DFT results

LaRu2Sb2 (I4/mmm); r2SCAN meta-GGA; field gradient Vzz (La) -6.18 ×10²¹ V/m²; field gradient's asymmetry (La) 0.00; quadrupole coupling size (La) 30.8 MHz; highest NQR line (La) 6.60 MHz; field gradient Vzz (Ru) -2.13 ×10²¹ V/m²; field gradient's asymmetry (Ru) 0.00